crystal & symmetry & system & functional & calculated band-gap energy [eV] \\
\hline
(11-20) GaNiMgSr surface & R3m & 8.5 Å film & HSE06 hybrid DFT & 0.00 \\
(100) Ga2AgLa8 surface & C2/m & 18.1 Å film & HSE06 hybrid DFT & 0.00 \\
Ga3Al5N4P4 & P1 & - & r²SCAN0 & 1.98 \\
Ni3Cu2Ag4 & Cm & - & WC & 0.00 \\
ZnSnSbBi & R3m & - & DFT (PBEsol) & 0.00 \\
Pd5Zn2Si & Pbam & (100) surface, 13.4 Å film & HSE12s & 0.00 \\
(100) GaCu2BaS4 surface & I-42m & 12.7 Å film & r²SCAN+D3(BJ)-ATM+SOC & 0.00 \\
(110) ZnHf3O surface & Cmcm & 6.4 Å film & r2SCAN meta-GGA & 0.00 \\